NiAl4O7 (space group Cmcm)
functional: PBE+U
maximum spin magnetic moment on a single atom: 1.820 μB

CaMn2Te3 (space group P-3m1, #164)
functional: DFT-HSE06
remark: not the ground state
maximum spin magnetic moment on a single atom: 4.485 μB

SrBaRu2O6 (space group Fm-3m, #225)
functional: DFT-PBEsol
remark: doubtful
maximum spin magnetic moment on a single atom: 0.976 μB

CrNbSe4 (space group Cmmm, #65)
functional: DFT-PBEsol
remark: doubtful
maximum spin magnetic moment on a single atom: 2.452 μB

Sr2TiMnO6 (space group Fm-3m, #225)
functional: DFT-PBE
remark: not the ground state
maximum spin magnetic moment on a single atom: 2.469 μB

PrBiS2Cl2 (space group P4mm, #99)
functional: PBE+D3(BJ)
maximum spin magnetic moment on a single atom: 1.902 μB

CsCl-type MnPd, uniaxial strain ∥ [001]: +1%
functional: DFT-PBEsol
maximum spin magnetic moment on a single atom: 3.765 μB
strain energy E_s: -1.044 meV per atom
uniaxial stress (+ tensile, − compressive): -2.206 GPa
lab value: unstrained MnPd (CuAuI type, P4/mmm): ordered moment 4.4 μB (for Mn, 298 K, neutron diffraction)

Rb6Co2O5 (space group P42/mnm)
functional: PBE+U
maximum spin magnetic moment on a single atom: 2.520 μB